Relaxed structures from a DFT study of O on Si's site at the Lomer edge dislocation in Si (Fd-3m)

They can include metastable forms and reference structures, such as a clean host or a free molecule. Learned potentials proposed many of the starting structures, and made any amorphous part.

The defect in the dipole's cell (OSi559), relaxed in r2SCAN:
560
Lattice="19.118 -19.3038 -1.9265 19.1181 19.3038 1.9234 0 0 15.3992" pbc="T T T"
Si 19.115 -17.238 -0.002
Si 21.163 -15.867 -0.002
Si 17.278 -15.839 -0.002
Si 15.876 -11.677 -0.001
Si 19.611 -11.744 -0.002
Si 23.459 -11.739 -0.003
Si 12.114 -11.535 -0.001
Si 21.539 -10.353 -0.004
Si 25.444 -10.379 -0.003
Si 10.188 -10.263 -0.001
Si 14.041 -10.281 -0.001
Si 17.77 -10.319 -0.002
Si 8.273 -6.456 0
Si 12.117 -6.457 -0.001
Si 15.822 -6.308 -0.001
Si 19.529 -6.196 -0.003
Si 23.388 -6.188 -0.009
Si 27.351 -6.056 -0.005
Si 31.278 -6.051 -0.005
Si 10.195 -5.225 0
Si 6.49 -5.008 0
Si 13.901 -5.011 -0.001
Si 17.579 -4.817 -0.002
Si 21.398 -4.811 -0.003
Si 25.282 -4.774 -0.012
Si 33.336 -4.749 -0.005
Si 29.314 -4.595 -0.006
Si 9.008 -1.232 0
Si 11.392 -1.233 0.001
Si 5.403 -0.756 0.001
Si 14.999 -0.756 0.001
Si 1.526 -0.701 0.003
Si 18.882 -0.701 0.006
Si 26.652 -0.65 -0.016
Si 35.889 -0.664 0.003
Si 22.771 -0.65 0.02
Si 31.966 -0.552 0.015
Si 28.155 1.056 0.283
Si 18.826 -18.591 1.922
Si 17.542 -14.488 1.919
Si 21.371 -14.498 1.921
Si 19.503 -13.113 1.92
Si 23.38 -13.141 1.921
Si 15.789 -12.998 1.916
Si 10.193 -8.989 1.927
Si 14.04 -9.006 1.929
Si 17.774 -8.984 1.924
Si 21.542 -8.964 1.922
Si 25.445 -8.946 1.922
Si 29.315 -8.939 1.922
Si 8.261 -7.727 1.927
Si 12.126 -7.73 1.925
Si 15.886 -7.62 1.927
Si 19.622 -7.565 1.923
Si 23.463 -7.583 1.922
Si 27.375 -7.5 1.922
Si 10.197 -3.981 1.926
Si 6.585 -3.708 1.926
Si 13.811 -3.71 1.925
Si 17.395 -3.46 1.924
Si 21.222 -3.442 1.923
Si 25.143 -3.406 1.922
Si 33.462 -3.356 1.923
Si 29.308 -3.144 1.923
Si 8.509 -2.466 1.925
Si 11.887 -2.468 1.925
Si 4.983 -2.09 1.925
Si 15.413 -2.093 1.924
Si 19.21 -2.057 1.924
Si 23.072 -2.037 1.923
Si 27.031 -1.986 1.923
Si 35.562 -2.026 1.922
Si 31.563 -1.918 1.923
O 27.851 1.357 1.922
Si 7.931 1.901 1.924
Si 12.482 1.901 1.924
Si 3.902 2.028 1.924
Si 16.532 2.031 1.923
Si 20.49 2.077 1.923
Si 34.353 2.123 1.922
Si 24.534 2.174 1.923
Si 30.649 2.574 1.923
Si 10.204 3.112 1.924
Si 6.025 3.344 1.924
Si 14.392 3.343 1.924
Si 18.401 3.437 1.924
Si 22.368 3.466 1.924
Si 32.692 3.73 1.922
Si 26.23 3.845 1.923
Si 28.751 3.996 1.923
Si 8.256 7.477 1.923
Si 12.139 7.477 1.923
Si 16.052 7.567 1.924
Si 19.896 7.564 1.924
Si 23.616 7.651 1.923
Si 27.374 7.782 1.923
Si 10.197 8.916 1.923
Si 14.067 8.927 1.923
Si 17.968 8.955 1.924
Si 21.726 9.003 1.923
Si 25.454 9.043 1.923
Si 23.68 13.011 1.923
Si 16.113 13.132 1.923
Si 19.977 13.113 1.923
Si 18.11 14.498 1.923
Si 21.924 14.499 1.924
Si 28.155 1.057 3.561
Si 19.177 -17.247 3.847
Si 21.198 -15.867 3.847
Si 17.363 -15.844 3.846
Si 15.867 -11.687 3.845
Si 19.607 -11.746 3.847
Si 23.457 -11.74 3.847
Si 12.089 -11.573 3.84
Si 21.537 -10.355 3.847
Si 25.443 -10.38 3.847
Si 14.019 -10.307 3.844
Si 17.762 -10.325 3.847
Si 19.53 -6.197 3.85
Si 27.35 -6.057 3.85
Si 31.278 -6.051 3.849
Si 13.901 -5.012 3.85
Si 21.398 -4.812 3.849
Si 33.336 -4.749 3.85
Si 9.008 -1.231 3.848
Si 11.392 -1.231 3.848
Si 5.403 -0.754 3.848
Si 15 -0.754 3.845
Si 1.525 -0.7 3.846
Si 18.882 -0.701 3.842
Si 35.889 -0.664 3.841
Si 22.772 -0.65 3.827
Si 31.965 -0.552 3.83
Si 7.541 0.552 3.849
Si 12.86 0.55 3.848
Si 3.59 0.673 3.849
Si 16.816 0.672 3.847
Si 20.707 0.71 3.843
Si 24.613 0.759 3.84
Si 34.072 0.76 3.844
Si 30.487 1.218 3.83
Si 10.2 4.571 3.849
Si 6.16 4.74 3.848
Si 14.241 4.739 3.847
Si 18.149 4.805 3.844
Si 21.983 4.812 3.837
Si 32.97 5.024 3.835
Si 25.649 5.074 3.826
Si 29.241 5.262 3.804
Si 8.23 6.029 3.848
Si 12.169 6.029 3.847
Si 16.136 6.162 3.846
Si 20.015 6.188 3.842
Si 23.705 6.331 3.836
Si 31.187 6.466 3.822
Si 17.963 10.346 3.849
Si 14.065 10.361 3.849
Si 16.042 11.73 3.849
Si 23.611 11.701 3.85
Si 12.135 11.808 3.849
Si 18.288 15.867 3.849
Si 22.113 15.853 3.849
Si 20.301 17.256 3.849
Si 10.199 -10.253 3.862
Si 8.273 -6.456 3.854
Si 12.117 -6.458 3.852
Si 15.823 -6.308 3.853
Si 23.388 -6.189 3.854
Si 10.196 -5.226 3.851
Si 6.49 -5.008 3.851
Si 17.579 -4.817 3.85
Si 25.282 -4.774 3.857
Si 29.314 -4.595 3.851
Si 26.652 -0.65 3.861
Si 27.381 6.569 3.896
Si 21.728 10.331 3.852
Si 25.454 10.318 3.853
Si 19.881 11.748 3.851
Si 27.62 2.434 5.532
Si 30.961 2.477 5.75
Si 25.732 3.729 5.725
Si 29.267 3.989 5.716
Si 18.833 -18.589 5.773
Si 17.558 -14.489 5.772
Si 21.379 -14.498 5.772
Si 19.512 -13.112 5.773
Si 23.385 -13.14 5.772
Si 15.802 -13 5.771
Si 10.2 -8.985 5.788
Si 14.033 -9.021 5.773
Si 17.771 -8.988 5.773
Si 21.54 -8.966 5.775
Si 25.445 -8.946 5.774
Si 29.315 -8.939 5.773
Si 8.262 -7.73 5.78
Si 12.131 -7.727 5.781
Si 15.88 -7.631 5.773
Si 19.62 -7.567 5.773
Si 23.462 -7.585 5.778
Si 27.376 -7.499 5.775
Si 10.198 -3.978 5.774
Si 6.583 -3.704 5.774
Si 13.814 -3.705 5.771
Si 17.401 -3.454 5.771
Si 21.235 -3.426 5.766
Si 25.168 -3.363 5.775
Si 33.456 -3.342 5.77
Si 29.321 -3.133 5.776
Si 8.509 -2.463 5.773
Si 11.888 -2.465 5.773
Si 4.981 -2.086 5.774
Si 15.416 -2.087 5.771
Si 19.215 -2.047 5.769
Si 23.083 -2.008 5.762
Si 35.557 -2.016 5.769
Si 27.077 -1.936 5.801
Si 31.558 -1.892 5.766
Si 7.936 1.901 5.773
Si 12.462 1.899 5.773
Si 3.925 2.026 5.774
Si 16.473 2.024 5.771
Si 20.338 2.054 5.768
Si 24.141 2.099 5.762
Si 34.493 2.098 5.768
Si 10.198 3.11 5.773
Si 6.035 3.344 5.773
Si 14.361 3.342 5.773
Si 18.318 3.436 5.77
Si 22.15 3.457 5.766
Si 32.889 3.716 5.757
Si 8.256 7.476 5.774
Si 12.139 7.476 5.773
Si 16.054 7.564 5.772
Si 19.902 7.559 5.769
Si 23.632 7.629 5.773
Si 27.378 7.816 5.815
Si 10.197 8.915 5.773
Si 14.068 8.925 5.773
Si 17.971 8.951 5.771
Si 21.739 8.988 5.774
Si 25.446 9.049 5.787
Si 23.68 13.01 5.776
Si 16.113 13.132 5.776
Si 19.977 13.113 5.777
Si 18.11 14.498 5.776
Si 21.924 14.499 5.775
Si 28.098 1.265 7.593
Si 19.182 -17.247 7.698
Si 21.201 -15.867 7.698
Si 17.37 -15.843 7.698
Si 15.874 -11.688 7.7
Si 19.611 -11.746 7.699
Si 23.459 -11.739 7.698
Si 12.1 -11.581 7.699
Si 21.538 -10.356 7.699
Si 25.444 -10.38 7.699
Si 10.192 -10.284 7.7
Si 14.024 -10.309 7.699
Si 17.766 -10.324 7.7
Si 8.274 -6.45 7.699
Si 12.125 -6.446 7.698
Si 15.822 -6.311 7.697
Si 19.534 -6.192 7.695
Si 23.396 -6.175 7.7
Si 27.353 -6.048 7.699
Si 31.279 -6.048 7.699
Si 10.198 -5.222 7.699
Si 6.489 -5.004 7.699
Si 13.908 -5.003 7.698
Si 17.58 -4.816 7.696
Si 21.402 -4.802 7.694
Si 25.292 -4.751 7.703
Si 33.334 -4.741 7.697
Si 29.318 -4.588 7.702
Si 9.007 -1.232 7.699
Si 11.39 -1.233 7.699
Si 5.405 -0.755 7.699
Si 14.99 -0.757 7.697
Si 1.528 -0.701 7.699
Si 18.864 -0.706 7.697
Si 22.74 -0.664 7.694
Si 35.887 -0.663 7.695
Si 26.675 -0.546 7.691
Si 31.941 -0.538 7.691
Si 7.542 0.552 7.699
Si 12.853 0.551 7.698
Si 3.594 0.674 7.699
Si 16.8 0.672 7.698
Si 20.675 0.713 7.696
Si 24.546 0.771 7.694
Si 34.077 0.768 7.696
Si 30.476 1.251 7.683
Si 10.197 4.57 7.698
Si 6.163 4.74 7.699
Si 14.232 4.739 7.698
Si 18.131 4.806 7.696
Si 21.947 4.813 7.694
Si 25.629 5.009 7.678
Si 32.992 5.012 7.69
Si 29.281 5.206 7.674
Si 8.23 6.03 7.699
Si 12.164 6.029 7.698
Si 16.126 6.164 7.698
Si 19.994 6.194 7.697
Si 23.701 6.303 7.69
Si 27.39 6.482 7.697
Si 31.2 6.451 7.688
Si 17.965 10.343 7.698
Si 21.733 10.322 7.701
Si 25.45 10.321 7.712
Si 14.065 10.36 7.699
Si 16.043 11.728 7.7
Si 19.884 11.742 7.7
Si 23.608 11.703 7.705
Si 12.136 11.807 7.7
Si 18.283 15.874 7.697
Si 22.11 15.859 7.697
Si 20.297 17.262 7.696
Si 18.833 -18.589 9.624
Si 17.558 -14.49 9.625
Si 21.379 -14.498 9.624
Si 19.512 -13.113 9.624
Si 23.385 -13.141 9.623
Si 15.801 -13.001 9.626
Si 10.201 -8.984 9.611
Si 14.034 -9.019 9.624
Si 17.774 -8.983 9.624
Si 21.541 -8.963 9.623
Si 25.445 -8.944 9.623
Si 29.316 -8.938 9.622
Si 8.262 -7.729 9.619
Si 12.132 -7.725 9.617
Si 15.881 -7.627 9.624
Si 19.623 -7.56 9.623
Si 23.463 -7.58 9.623
Si 27.376 -7.496 9.622
Si 10.197 -3.978 9.624
Si 6.583 -3.705 9.624
Si 13.812 -3.707 9.625
Si 17.396 -3.457 9.621
Si 21.227 -3.433 9.622
Si 25.176 -3.339 9.622
Si 33.456 -3.339 9.622
Si 29.317 -3.117 9.622
Si 8.508 -2.464 9.624
Si 11.887 -2.465 9.624
Si 4.982 -2.087 9.624
Si 15.413 -2.088 9.624
Si 19.209 -2.051 9.622
Si 23.07 -2.017 9.622
Si 35.56 -2.017 9.621
Si 27.075 -1.885 9.622
Si 31.558 -1.89 9.622
Si 7.936 1.9 9.624
Si 12.458 1.899 9.624
Si 3.927 2.025 9.624
Si 16.465 2.024 9.624
Si 20.324 2.054 9.623
Si 24.119 2.101 9.623
Si 34.501 2.099 9.622
Si 27.616 2.455 9.622
Si 30.974 2.47 9.622
Si 10.197 3.11 9.624
Si 6.037 3.344 9.624
Si 14.356 3.342 9.624
Si 18.307 3.438 9.624
Si 22.133 3.461 9.624
Si 25.714 3.727 9.623
Si 32.897 3.716 9.622
Si 29.287 3.985 9.622
Si 8.256 7.476 9.624
Si 12.138 7.476 9.624
Si 16.051 7.565 9.624
Si 19.894 7.561 9.624
Si 23.63 7.612 9.623
Si 27.381 7.751 9.623
Si 10.197 8.916 9.624
Si 14.067 8.926 9.624
Si 17.967 8.954 9.625
Si 21.74 8.98 9.624
Si 25.458 9.017 9.624
Si 23.674 13.021 9.622
Si 16.111 13.136 9.623
Si 19.975 13.114 9.623
Si 18.109 14.501 9.622
Si 21.919 14.506 9.623
Si 19.177 -17.247 11.55
Si 21.198 -15.868 11.549
Si 19.606 -11.747 11.549
Si 23.457 -11.74 11.547
Si 21.535 -10.356 11.546
Si 25.443 -10.38 11.547
Si 10.199 -10.253 11.536
Si 17.763 -10.324 11.549
Si 8.274 -6.455 11.546
Si 12.118 -6.457 11.547
Si 15.825 -6.305 11.546
Si 19.535 -6.19 11.549
Si 23.396 -6.174 11.544
Si 27.353 -6.047 11.545
Si 31.279 -6.047 11.545
Si 10.196 -5.224 11.548
Si 6.49 -5.007 11.548
Si 13.902 -5.01 11.549
Si 17.582 -4.812 11.548
Si 25.292 -4.75 11.541
Si 33.333 -4.74 11.547
Si 29.318 -4.587 11.542
Si 9.006 -1.232 11.549
Si 14.99 -0.757 11.549
Si 18.864 -0.708 11.549
Si 35.888 -0.664 11.548
Si 7.542 0.551 11.55
Si 12.853 0.551 11.549
Si 3.594 0.673 11.55
Si 16.8 0.672 11.549
Si 20.675 0.712 11.549
Si 34.077 0.767 11.547
Si 10.198 4.569 11.549
Si 6.163 4.739 11.549
Si 14.232 4.738 11.55
Si 8.23 6.029 11.549
Si 12.164 6.029 11.549
Si 16.125 6.163 11.55
Si 27.39 6.482 11.549
Si 17.964 10.345 11.55
Si 21.732 10.324 11.546
Si 25.45 10.322 11.534
Si 14.066 10.36 11.549
Si 16.042 11.732 11.549
Si 19.883 11.744 11.547
Si 23.607 11.704 11.541
Si 12.137 11.807 11.549
Si 18.285 15.873 11.548
Si 22.111 15.858 11.549
Si 20.299 17.26 11.548
Si 17.363 -15.845 11.55
Si 15.868 -11.686 11.551
Si 12.089 -11.573 11.558
Si 14.019 -10.306 11.553
Si 21.403 -4.801 11.551
Si 11.39 -1.233 11.55
Si 5.405 -0.756 11.55
Si 1.528 -0.701 11.551
Si 22.739 -0.664 11.551
Si 26.675 -0.546 11.554
Si 31.941 -0.538 11.553
Si 24.546 0.77 11.552
Si 30.476 1.25 11.562
Si 18.131 4.806 11.551
Si 21.947 4.813 11.553
Si 25.63 5.009 11.568
Si 32.991 5.011 11.554
Si 29.281 5.206 11.571
Si 19.995 6.194 11.55
Si 23.702 6.302 11.556
Si 31.2 6.451 11.557
Si 28.098 1.265 11.651
Si 27.077 -1.936 13.444
Si 27.379 7.816 13.43
Si 18.827 -18.592 13.474
Si 17.541 -14.489 13.476
Si 21.37 -14.498 13.474
Si 19.502 -13.114 13.475
Si 23.38 -13.142 13.473
Si 15.789 -12.997 13.48
Si 10.193 -8.988 13.471
Si 14.04 -9.005 13.468
Si 17.773 -8.983 13.471
Si 21.541 -8.965 13.469
Si 25.445 -8.945 13.47
Si 29.315 -8.938 13.47
Si 8.261 -7.726 13.472
Si 12.126 -7.729 13.473
Si 15.886 -7.62 13.47
Si 19.622 -7.564 13.471
Si 23.463 -7.584 13.465
Si 27.376 -7.499 13.469
Si 10.197 -3.981 13.474
Si 6.584 -3.707 13.474
Si 13.812 -3.708 13.474
Si 17.4 -3.454 13.475
Si 21.235 -3.426 13.48
Si 25.168 -3.363 13.47
Si 33.456 -3.341 13.475
Si 29.322 -3.133 13.468
Si 8.509 -2.466 13.474
Si 11.887 -2.467 13.475
Si 4.982 -2.088 13.475
Si 15.415 -2.089 13.474
Si 19.214 -2.048 13.478
Si 23.083 -2.008 13.483
Si 35.558 -2.017 13.474
Si 31.558 -1.892 13.478
Si 7.936 1.9 13.475
Si 12.462 1.899 13.475
Si 3.925 2.025 13.475
Si 16.473 2.024 13.476
Si 20.338 2.053 13.478
Si 24.141 2.098 13.484
Si 34.493 2.097 13.475
Si 30.961 2.476 13.495
Si 10.199 3.109 13.475
Si 6.036 3.343 13.474
Si 14.362 3.342 13.475
Si 18.318 3.435 13.477
Si 22.15 3.456 13.48
Si 25.732 3.728 13.52
Si 32.889 3.715 13.487
Si 29.268 3.989 13.529
Si 8.256 7.476 13.473
Si 12.14 7.476 13.474
Si 16.055 7.564 13.476
Si 19.902 7.559 13.477
Si 23.632 7.629 13.473
Si 10.198 8.915 13.473
Si 14.069 8.925 13.474
Si 17.972 8.951 13.476
Si 21.739 8.988 13.472
Si 25.446 9.049 13.458
Si 23.679 13.011 13.47
Si 16.111 13.138 13.474
Si 19.975 13.116 13.471
Si 18.109 14.502 13.473
Si 21.923 14.501 13.472
Si 27.62 2.434 13.712
Si 27.381 6.569 15.349
Si 12.86 0.549 15.399
Si 7.542 0.55 15.399
Si 3.59 0.672 15.4
Si 16.816 0.671 15.399
Si 20.707 0.71 15.403
Si 24.613 0.759 15.406
Si 34.073 0.759 15.399
Si 30.487 1.218 15.415
Si 10.2 4.571 15.398
Si 6.16 4.74 15.399
Si 14.241 4.739 15.4
Si 18.15 4.805 15.403
Si 21.982 4.812 15.41
Si 32.969 5.024 15.408
Si 25.649 5.074 15.419
Si 29.24 5.262 15.441
Si 8.23 6.029 15.399
Si 12.169 6.029 15.399
Si 16.136 6.162 15.401
Si 20.015 6.189 15.405
Si 23.704 6.331 15.41
Si 31.187 6.466 15.422
Si 17.964 10.346 15.397
Si 21.729 10.331 15.394
Si 25.454 10.318 15.393
Si 14.065 10.362 15.397
Si 16.042 11.73 15.397
Si 19.881 11.748 15.396
Si 23.611 11.701 15.396
Si 12.135 11.808 15.396
Si 18.284 15.873 15.4
Si 22.112 15.856 15.399
Si 20.299 17.259 15.399
